Calculated properties

| formula | symmetry | functional | distance to the next valence band [eV] |
|---|---|---|---|
| Fr2GeCl4 | I4/mmm | r2SCAN+rVV10 | 2.32 |
| ZnBeS$_2$ | I$\bar{4}$2d | r2SCAN | 0.00 |
| BaO (baria) | P6$_3$/mmc | r2SCAN+rVV10 | 0.19 |
| Mg$_2$PH | R$\bar{3}$m | r2SCAN | 0.00 |
| C$_{34}$H$_{26}$O$_4$ | P$\bar{1}$ | r2SCAN+rVV10 | 0.44 |
| US2O9 | P-1, No. 2 | r2SCAN | 0.08 |
| C$_{12}$H$_9$I$_2$N$_3$Pb | Cc | r2SCAN+rVV10 | 0.11 |
| Y2CI2 | P-3m1 | r2SCAN+rVV10 | 0.00 |
| Bi$_3$AsSe$_3$ | P2$_1$/m | r2SCAN+rVV10 | 0.20 |
| BaLaAuTe$_2$Se | Cmcm | r2SCAN+rVV10 | 0.07 |
| KLuGeS3 | P21/m | r2SCAN+rVV10 | 0.78 |
| C$_9$H$_{15}$NO$_3$ | P2$_1$ | r2SCAN+rVV10 | 0.00 |